First-principles data

PBEsol on HSE06 geometries gives a carbon interstitial defect (C_i) in β-silicon nitride (space group P6_3/m) (charge +3, spin 1/2, about Cs symmetry, nucleus: N with 1 C at 1.43 Å and 3 Si at 1.86 to 1.89 Å, 1.43 Å from the atom with the most spin, mean of 2 alike) a ¹⁴N isotropic hyperfine coupling constant of 6.55 MHz, a dipolar hyperfine coupling T of ¹⁴N (A∥ = A_iso + 2T) of 3.08 MHz, a ¹⁴N nuclear quadrupole coupling constant of 2.16 MHz and a net spin within the atom's Voronoi cell of 0.057 electrons.